Simulation summary

amorphous gallium zinc oxide with an atomic Ga:Zn ratio of 2:1, O atom (neighbours Ga at 1.87 Å (which has 3 O), Ga at 1.88 Å (5 O), Ga at 1.98 Å (5 O); 3.06 Å from the defect) at an O vacancy (charge 0; the missing O was bonded to 3 Ga; nearest metals Ga at 1.4 Å, Ga at 1.6 Å, Ga at 2.0 Å, Zn at 3.4 Å and Ga at 3.5 Å) | r2SCAN with a full core hole (remark: such values missed their lab check; a learned potential made the glass) | oxygen K-edge absorption threshold shift ΔE relative to the same atom in the absence of the defect: -1.02 eV | O K-edge absorption centroid shift relative to the same atom without the defect: 0.12 eV
amorphous InGaZnO_x (In/Ga/Zn molar ratio 2/1/3), hydroxyl's O at interstitial H (charge +1) | r2SCAN with a full core hole (remark: such values missed their lab check; a learned potential made the glass; some sites include a lasting rearrangement of the glass) | shift of the O K-edge absorption onset relative to the same atom without the defect, mean over the 5 sites bonded to 1 In, 1 Ga and 1 Zn: 1.61 eV | mean shift of the O K-edge absorption onset for the 5 sites coordinated by 1 In and 2 Zn, relative to the same atom in the defect-free structure: 1.82 eV | per-atom defect-induced shift of the O K-edge onset, averaged over the 5 O sites coordinated by 3 Zn: 2.01 eV | defect-induced shift of the O K-edge XANES centroid for the same atom (mean of 29 sites): 0.96 eV | shift of the intensity-weighted mean energy of the oxygen K-edge absorption from the same atom's defect-free value, minimum over 29 sites: 0.39 eV | maximum signed shift among 29 sites of the O K-edge NEXAFS centroid from that of the same atom in the defect-free cell: 1.40 eV
amorphous indium gallium oxide with an atomic In:Ga ratio of 2:1, O atom (neighbours In at 2.05 Å (which has 6 O), In at 2.12 Å (6 O), In at 2.17 Å (6 O), In at 2.65 Å (5 O); 2.75 Å from the defect) at an O vacancy (charge 0; the missing O was bonded to 2 In and 1 Ga; nearest metals In at 1.6 Å, Ga at 1.7 Å, In at 2.6 Å, In at 3.3 Å and In at 3.6 Å) | LAK with a full core hole on r2SCAN geometries (remark: such values missed their lab check; a learned potential made the glass) | oxygen K-edge absorption threshold shift ΔE relative to the same atom in the absence of the defect: -0.40 eV | O K-edge absorption centroid shift relative to the same atom without the defect: -0.01 eV
amorphous indium gallium oxide with an atomic In:Ga ratio of 1:2, O atom (of those within 4 Å) whose 1s level changes most at an O vacancy (charge +2) | LAK with a full core hole on r2SCAN geometries (remark: such values missed their lab check; a learned potential made the glass; some sites include a lasting rearrangement of the glass) | maximum signed shift among 37 sites of the O K-edge NEXAFS onset from that of the same atom in the defect-free cell: 0.81 eV | 1σ width of the distribution of O K-edge absorption onset shifts over 37 sites: 0.57 eV | per-atom defect-induced shift of the O K-edge onset, averaged over the 8 O sites coordinated by 3 Ga: 0.20 eV | mean shift of the O K-edge absorption onset for the 5 sites coordinated by 2 In and 1 Ga, relative to the same atom in the defect-free structure: -0.60 eV | mean shift of the O K-edge absorption onset for the 6 sites coordinated by 2 In and 2 Ga, relative to the same atom in the defect-free structure: 0.24 eV | mean shift of the O K-edge absorption onset for the 16 sites coordinated by 1 In and 2 Ga, relative to the same atom in the defect-free structure: -0.05 eV
InGaZnO4 (amorphous, low density, 5.53 g/cm³), O atom (of a hydroxyl; neighbours In at 2.18 Å (which has 6 O), In at 2.25 Å (6 O); H at 0.967 Å; 0.97 Å from the defect) at interstitial H (charge +1; as a hydroxyl; nearest metals In at 2.7 Å, In at 2.8 Å, In at 3.0 Å, Ga at 3.2 Å and Ga at 3.3 Å) | r2SCAN with a full core hole (remark: such values missed their lab check; a learned potential made the glass; includes a lasting rearrangement of the glass) | oxygen K-edge absorption threshold shift ΔE relative to the same atom in the absence of the defect: 1.53 eV | O K-edge absorption centroid shift relative to the same atom without the defect: 0.66 eV
amorphous InGaZnO_x (In/Ga/Zn molar ratio 3/2/1), O atom (of a hydroxyl; neighbours Zn at 2.03 Å (which has 3 O), In at 2.23 Å (6 O); H at 0.985 Å; 0.98 Å from the defect) at interstitial H (charge +1; as a hydroxyl; nearest metals Zn at 2.4 Å, In at 2.6 Å, Zn at 2.8 Å, Ga at 3.2 Å and Ga at 3.4 Å) | r2SCAN with a full core hole (remark: such values missed their lab check; a learned potential made the glass) | oxygen K-edge absorption threshold shift ΔE relative to the same atom in the absence of the defect: 1.04 eV | O K-edge absorption centroid shift relative to the same atom without the defect: 0.46 eV
amorphous indium gallium oxide with an atomic In:Ga ratio of 3:1, O atom (of a hydroxyl; neighbours In at 2.16 Å (which has 5 O), In at 2.36 Å (7 O), In at 2.47 Å (6 O); H at 0.979 Å; 0.98 Å from the defect) at interstitial H (charge +1; as a hydroxyl; nearest metals In at 2.7 Å, In at 2.7 Å, In at 2.8 Å, In at 2.9 Å and In at 3.0 Å) | r2SCAN with a full core hole (remark: such values missed their lab check; a learned potential made the glass; includes a lasting rearrangement of the glass) | oxygen K-edge absorption threshold shift ΔE relative to the same atom in the absence of the defect: 1.78 eV | O K-edge absorption centroid shift relative to the same atom without the defect: 1.10 eV
amorphous In-Ga-Zn oxide (In:Ga:Zn = 3:1:1), O atom (of those within 4 Å) whose 1s level changes most at an O vacancy (charge 0) | r2SCAN with half a core hole (remark: such values missed their lab check; a learned potential made the glass; some sites may ionize in a larger cell; some sites aren't minima in HSE06; some sites include a lasting rearrangement of the glass) | per-atom defect-induced shift of the O K-edge onset, averaged over the 6 O sites coordinated by 3 In: -0.53 eV | mean shift of the O K-edge absorption onset for the 4 sites coordinated by 3 In and 1 Ga, relative to the same atom in the defect-free structure: -0.43 eV | shift of the O K-edge absorption onset relative to the same atom without the defect, mean over the 3 sites bonded to 1 In, 1 Ga and 2 Zn: -0.54 eV | defect-induced shift of the O K-edge XANES centroid for the same atom (mean of 31 sites): -0.17 eV | shift of the intensity-weighted mean energy of the oxygen K-edge absorption from the same atom's defect-free value, minimum over 31 sites: -0.70 eV | maximum signed shift among 31 sites of the O K-edge NEXAFS centroid from that of the same atom in the defect-free cell: 0.26 eV